Compound; Space group; Case; Theory; Remark; Surface energy [J m-2]
tetragonal LiBaAgSiTe4; I-4, No. 82; (121) facet; r2SCAN meta-GGA; -; 0.33
tetragonal Mg31ZnO32; P4/mmm, No. 123; (001) facet; r2SCAN meta-GGA; -; 0.96
triclinic NaLiMo2O2Br2F8; P-1, No. 2; (-111) facet; r2SCAN+rVV10; perhaps lowered by a distortion; 0.14
RbHg2AlTe4; P3121; (0001) surface; r2SCAN meta-GGA; -; 0.16
CdP2; I4122; (211) surface; r2SCAN meta-GGA; may be polar; 0.64
rhombohedral SrSn2Sb2; R-3m, No. 166; (0001) facet; r2SCAN meta-GGA; -; 0.21
Lu5TiPt6; Amm2; (013) surface; r2SCAN meta-GGA; -; 1.47
cubic HgPtSe; F-43m, No. 216; (111) facet; r2SCAN+rVV10; perhaps lowered by a distortion; 0.62